| compound | case | theory | remark | aluminum-27 A-tensor principal value closest to zero [MHz] | intermediate-magnitude principal value of the ²⁷Al hyperfine tensor [MHz] | largest-magnitude principal value of the ²⁷Al hyperfine tensor [MHz] |
|---|---|---|---|---|---|---|
| w-aluminium nitride | pair made of a hydrogen interstitial defect and titanium on the aluminum site, charge -1, spin 1/2, about Cs symmetry, nucleus: Al with 4 N at 1.85 to 1.91 Å, 3.22 Å from the atom with the most spin | HSE06 | the isotropic part lacks core polarization | 9.65 | 10.5 | 13.2 |